First-principles data

1. trigonal KLi$_2$LaP$_2$ (P$\bar{3}$m1): PET-OMat-S+D3(BJ) (machine-learned potential) average volume per atom 22 Å³ per atom
2. tetragonal IrIn$_2$ (I4/mcm): vdW-DF3-opt2 formation enthalpy -0.1 eV per atom
3. Ca3VO4 (P2/c): HSE ρ$_{calc}$ 3.853 g/cm³, mean nearest-neighbour distance 2.279 Å, lattice parameter along the a axis 5.695 Å, unit-cell parameter b 6.605 Å, c 5.718 Å, cell angle beta (conventional cell) 109.5 deg
4. monoclinic In$_2$TeSe (Cm), +3% uniaxial deformation along [010], cell otherwise fixed: rVV10 (remark: doubtful: it relaxed to a cell whose proportions differ from the given one's by over 8%; without LO-TO splitting) maximum zone-center phonon frequency (no LO-TO splitting) 183 cm-1
5. tetragonal Mg$_4$S$_2$SeTe (P4mm): SCAN calculated lowest direct band-gap energy E$_{dir}$ 2.315 eV
6. β′-MoO$_3$, ε$_{biax}$ = +2% in the (001) plane, all other strains zero: r²SCAN (remark: without LO-TO splitting) maximum zone-center phonon frequency (no LO-TO splitting) 1032 cm-1; vs expt.: unstrained MoO3 (α, orthorhombic, Pnma): highest zone-centre phonon 995 cm⁻¹ (powder, Raman-active modes only, Raman scattering)
7. monoclinic K$_2$Pb$_2$S$_3$ (C2/m): GGA-PBEsol electron band mass 0.71 m0
8. hexagonal SrPdCd$_4$ (P$\bar{6}$m2): optB86b-vdW average volume per atom 23 Å³ per atom
9. trigonal NiCu$_3$Ag$_2$ (P$\bar{3}$m1), +2% uniaxial deformation along [0001]: HSE (remark: without LO-TO splitting) maximum zone-center phonon frequency (no LO-TO splitting) 241 cm-1
10. TiTaGe (P4/nmm): GGA-PBEsol average volume per atom 16 Å³ per atom
11. Li2RaSiSe4 (I-42m): GGA-PBEsol calculated lowest direct band-gap energy E$_{dir}$ 1.914 eV
12. rhombohedral SrCAs$_2$ (R$\bar{3}$m): r²SCAN harmonic average of the effective mass of holes over crystal directions 0.256 m0
13. wurtzite MgTe (P6$_3$mc), under 3 GPa: HSE calculated lowest direct band-gap energy E$_{dir}$ 3.656 eV; vs expt.: MgTe (β, wurtzite, P63mc) at ambient pressure: band gap 3.49 eV (direct)
14. BaZn (R-3m): r²SCAN average volume per atom 40 Å³ per atom
15. rock-salt ZrC (Fm$\bar{3}$m): r²SCAN (remark: without LO-TO splitting) maximum zone-center phonon frequency (no LO-TO splitting) 405 cm-1; vs expt.: zone-centre TO phonon 434 cm⁻¹ (zone-centre optical mode, TO and LO not distinguished)
16. PbSiGe6 (I-4): SevenNet-l3i5 (machine-learned potential) formation enthalpy 0.1 eV per atom
17. orthorhombic Zr$_3$HfCN$_3$ (Amm2): HSE12s+SOC (remark: doubtful: the k-mesh, or the interpolation on it, may be too coarse) density of states within about 0.2 eV of the Fermi energy 0.248 states/eV per atom
18. Cs2SbOF5 (I4mm): SevenNet-l3i5 (machine-learned potential) elastic modulus C$_{44}$ 5.44 GPa, Poisson's ratio from the Hill-averaged bulk and shear moduli 0.324, isotropic aggregate V$_P$ 2.198 km s⁻¹, polycrystalline shear wave velocity 1.121 km s⁻¹, θ$_D$ from elastic constants 131.1 K
19. SrZn2GaSi (I4mm): HSE average volume per atom 20 Å³ per atom
20. orthorhombic MnCo$_4$InGa$_2$ (Pmmm): AM05 net magnetization 0.6 μ_B/atom
21. L10 NiFe (P4/mmm), +3% uniaxial strain along [100], other dimensions held: EAM (force field) (remark: without LO-TO splitting) maximum zone-center phonon frequency (no LO-TO splitting) 451 cm-1
22. orthorhombic Sc$_3$Bi$_2$Se (Immm): LDA (VWN) density of states within about 0.2 eV of the Fermi energy 0.452 states/eV per atom
23. tetragonal Cd$_2$SnSiAs$_4$ (I$\bar{4}$): HSE electron band mass 0.05 m0
24. trigonal HfTiVN$_3$ (P3m1), (0001)-plane biaxial strain: -0.8%: GGA-PBEsol average volume per atom 10 Å³ per atom
25. tetragonal Ru$_2$Al$_3$ (I4/mmm): HSEsol (remark: without LO-TO splitting) maximum zone-center phonon frequency (no LO-TO splitting) 426 cm-1
26. Cs2WBr6 (#225): SCAN (remark: doubtful: a missing or small moment may come from starting with too little spin, or none) density of states within about 0.2 eV of the Fermi energy 1.369 states/eV per atom
27. cubic Te (Pm$\bar{3}$m): HSE (remark: doubtful: it includes the strain energy of another functional's geometry) relative energy vs. the P3121 polymorph 102.5 meV atom⁻¹
28. orthorhombic Si$_2$N$_2$O (Cmc2$_1$), (001)-plane biaxial strain: +1.5%: GGA-PBEsol lowest zone-centre optic mode frequency (negative when imaginary) 177.2 cm-1, isotropic average of the lattice thermal conductivity tensor at 300 K 87.08 W m⁻¹ K⁻¹, average lattice thermal conductivity of the isotopically pure crystal at 300 K 88.52 W m⁻¹ K⁻¹
29. 3R-WS2 (R3m), -1.2% biaxial strain in the (0001) plane: GFN1-xTB (tight binding) (remark: doubtful: it relaxed to a cell whose proportions differ from the given one's by over 8%) strain-induced change in total energy 3.746 meV atom⁻¹, mean in-plane stress (negative in compression) -3.028 GPa
30. hexagonal PdAg (P$\bar{6}$m2): GGA-PBEsol θ$_D$ from elastic constants 291.7 K
31. cubic WRh$_7$ (Fm$\bar{3}$m): BLYP average volume per atom 15 Å³ per atom
32. monoclinic La$_6$Te$_4$SO (C2/m), under 8 GPa: PET-MAD-S 1.6 (machine-learned potential) lowest zone-centre optic mode frequency (negative when imaginary) 49.93 cm-1